Computed values

Ru(CO)₆(BF₄)₂ in I4/m, #87, 99Ru Mössbauer spectrum / r2SCAN+rVV10 / Ru isomer shift relative to Ru metal -0.01 mm/s / Ru quadrupole coupling constant 0.03 mm/s / V_zz at the Ru nucleus 0.43 ×10²¹ V/m² / asymmetry parameter η of the Ru EFG tensor 0.00
Ca₂RuAuN in P4/mmm, #123, 99Ru Mössbauer spectrum / r2SCAN / Ru isomer shift relative to Ru metal 0.00 mm/s / Ru quadrupole coupling constant -1.66 mm/s / V_zz at the Ru nucleus -21.4 ×10²¹ V/m² / asymmetry parameter η of the Ru EFG tensor 0.00
LaRu2PdGa4 in R-3m, 99Ru Mössbauer spectrum / r2SCAN / Ru isomer shift relative to Ru metal -0.51 mm/s / Ru quadrupole coupling constant 0.05 mm/s / V_zz at the Ru nucleus 0.59 ×10²¹ V/m² / asymmetry parameter η of the Ru EFG tensor 0.00
MgRuPdSn in F4̄3m, #216, 99Ru Mössbauer spectrum / r2SCAN / Ru isomer shift relative to Ru metal -0.73 mm/s / Ru quadrupole coupling constant 0.00 mm/s